First-principles data

Within transition-state theory on optB88-vdW//r²SCAN+rVV10, the reaction O-H* + HfCp2Cl2 → O-Hf(C5H5)Cl2* + CpH (HfCp2Cl2 = dichlorobis(cyclopentadienyl)hafnium) at a full inhibitor layer of acetic acid (bound by AcOH + OH* → C2H3O2* + H2O; 3.4 per nm²), less one molecule per cell, on a-SiO₂ slab with 4.1 surface OH per nm² (1.45 nm² slab cell, gas phase at 10 Pa) (remark: not checked against measurements; one patch of a glass that a learned potential made; the slab has a lower form; with estimated vibrations) is found to have a common logarithm of the net per-site reaction rate in s⁻¹ at 150 °C, competition from other reactions ignored of -8.7, a common logarithm of the net per-site reaction rate in s⁻¹ at 250 °C, competition from other reactions ignored of -7.5 and a common logarithm of the net per-site reaction rate in s⁻¹ at 350 °C, competition from other reactions ignored of -6.8.
The reaction AlMe3 → AlMe2* + Me* (AlMe3 = trimethylaluminium) at a full inhibitor layer of bis(dimethylamino)dimethylsilane (bound by SiMe2(NMe2)2 → SiC6H17N2* + ½ H2; 1.9 per nm²), less one molecule per cell, on pristine Ru(0001) (1.57 nm² slab cell, gas phase at 10 Pa) was studied in transition-state theory on optB88-vdW//r²SCAN+rVV10 (remark: not checked against measurements; an unconfirmed saddle; the product can fall back, so it assumes a further step that takes 1 s; with estimated vibrations), where its common logarithm of the net per-site reaction rate in s⁻¹ at 150 °C, competition from other reactions ignored equals 4.0, its common logarithm of the net per-site reaction rate in s⁻¹ at 250 °C, competition from other reactions ignored equals 3.3 and its common logarithm of the net per-site reaction rate in s⁻¹ at 350 °C, competition from other reactions ignored equals 1.9.
Within transition-state theory on r²SCAN+rVV10, the reaction Hf(MeCp)2Me(OMe) → Hf(MeCp)2(OMe)* + Me* (Hf(MeCp)2Me(OMe) = methoxo(methyl)bis(methylcyclopentadienyl)hafnium) at a full inhibitor layer of acetylacetone (enol) (bound by Hacac → C5H7O2* + ½ H2; 2.7 per nm²), less one molecule per cell, on pristine W(110) (1.48 nm² slab cell, gas phase at 10 Pa) (remark: not checked against measurements; no saddle was found; the product can fall back, so it assumes a further step that takes 1 s; the products lie above the transition state; with estimated vibrations) is found to have a common logarithm of the net per-site reaction rate in s⁻¹ at 150 °C, competition from other reactions ignored of -14.2, a common logarithm of the net per-site reaction rate in s⁻¹ at 250 °C, competition from other reactions ignored of -11.6 and a common logarithm of the net per-site reaction rate in s⁻¹ at 350 °C, competition from other reactions ignored of -11.8.
Within transition-state theory on optB88-vdW//r²SCAN+rVV10, the reaction RuO4 → RuO4* (in which the surface's Si-N bond parts) at a full inhibitor layer of pivalic acid (bound by tBuCOOH + NH2* → C5H9O2* + NH3; 3.4 per nm²) on amorphous Si₃N₄ with surface densities of 4.3 NH₂ and 4.3 NH per nm² (1.16 nm² slab cell, gas phase at 10 Pa) (remark: not checked against measurements; a structure isn't fully relaxed; from a constrained structure, not a true saddle; its edge-sharing tetrahedra may be unusually reactive; its electronic state is in doubt; one patch of a glass that a learned potential made; other bonds change too; the final products' energy is unknown; the slab has a lower form; with estimated vibrations) is found to have a common logarithm of the net per-site reaction rate in s⁻¹ at 150 °C, competition from other reactions ignored of -45.5, a common logarithm of the net per-site reaction rate in s⁻¹ at 250 °C, competition from other reactions ignored of -36.7 and a common logarithm of the net per-site reaction rate in s⁻¹ at 350 °C, competition from other reactions ignored of -30.6.
The reaction Hf(NEtMe)4 → HfC12H32N4(H)* (in which the surface's O-H bond parts, with what it took from the surface in brackets; Hf(NEtMe)4 = tetrakis(ethylmethylamido)hafnium) at a full inhibitor layer of bis(dimethylamino)dimethylsilane (bound by SiMe2(NMe2)2 + H* → SiC4H12N* + C2H7N; 1.7 per nm²), less one molecule per cell, on a-HfO₂ slab with 6.7 surface OH per nm² (1.19 nm² slab cell, gas phase at 10 Pa) was studied in transition-state theory on r²SCAN+rVV10 (remark: not checked against measurements; a product has no bond to the surface, and might desorb; crowded by its periodic images; one patch of a glass that a learned potential made; the product can fall back, so it assumes a further step that takes 1 s; with estimated vibrations), where its common logarithm of the net per-site reaction rate in s⁻¹ at 150 °C, competition from other reactions ignored equals -2.9, its common logarithm of the net per-site reaction rate in s⁻¹ at 250 °C, competition from other reactions ignored equals -5.8 and its common logarithm of the net per-site reaction rate in s⁻¹ at 350 °C, competition from other reactions ignored equals -8.2.
The reaction [C6H6N]* + RuCp2 → C5H5* + [C6H6N]Ru(C5H5) (RuCp2 = bis(cyclopentadienyl)ruthenium) at a full inhibitor layer of aniline (bound by aniline → C6H6N* + ½ H2; 5.4 per nm²), less one molecule per cell, on bare Cu(111) (1.48 nm² cell, gas at 10 Pa) was studied in transition-state theory on optB88-vdW//r²SCAN+rVV10 (remark: not checked against measurements; a higher saddle may lie on the way; a lower path may exist; an inhibitor lifts off the surface, over an unknown barrier; from a constrained structure, not a true saddle; with estimated vibrations), where its common logarithm of the net per-site reaction rate in s⁻¹ at 150 °C, competition from other reactions ignored equals -39.5, its common logarithm of the net per-site reaction rate in s⁻¹ at 250 °C, competition from other reactions ignored equals -31.9 and its common logarithm of the net per-site reaction rate in s⁻¹ at 350 °C, competition from other reactions ignored equals -26.7.
The reaction O-H* + WF6 → O-WF5* + HF at a full inhibitor layer of aniline (bound by aniline + OH* → C6H6N* + H2O; 4.5 per nm²) on amorphous Al2O3 with 7.2 OH per nm² (1.11 nm² cell, gas at 10 Pa) was studied in transition-state theory on rev-vdW-DF2//r²SCAN+rVV10 (remark: not checked against measurements; a higher saddle may lie on the way; an unconfirmed saddle; one patch of a glass that a learned potential made; the slab has a lower form; with estimated vibrations), where its common logarithm of the net per-site reaction rate in s⁻¹ at 250 °C, competition from other reactions ignored equals -25.2, its common logarithm of the net per-site reaction rate in s⁻¹ at 400 °C, competition from other reactions ignored equals -19.7 and its common logarithm of the net per-site reaction rate in s⁻¹ at 550 °C, competition from other reactions ignored equals -16.2.